Crystal, Space group, System, Method, Result
KSn2SbSe6, P-31m, "temperature: 600, bands: hse06, doping: 21", "Boltzmann transport at a constant relaxation time (r2SCAN's bands fitted to HSE06's, with spin-orbit coupling)", "S (n-type, 10²¹ cm⁻³, 600 K, constant τ) -98 μV K⁻¹; electron conductivity effective mass at n = 10²¹ cm⁻³ and 600 K 0.65 mₑ; electron complexity factor at 600 K and n = 10²¹ cm⁻³ 4.5; doping-optimized n-type power factor at 600 K for a 10 fs scattering time 51.7 μW/(cm K²); n-type PF_max (best axis, 600 K, τ = 10 fs) 76.9 μW/(cm K²); ratio of the maximum n-type power factor along the best axis to the worst-axis power factor at the same carrier concentration and 600 K 54.3"
NbO-type molybdenum mononitride, -, -, r²SCAN, degree of current spin polarization (negative when minority-spin dominated) 0.00 %; minimum directional plasma frequency 5.29 eV; largest principal plasma frequency 5.29 eV; ρλ 10.2 10⁻¹⁶ Ω m²; resistivity times electron mean free path along the axis where the product is smallest 10.2 10⁻¹⁶ Ω m²; ρ0λ along the worst transport axis 10.2 10⁻¹⁶ Ω m²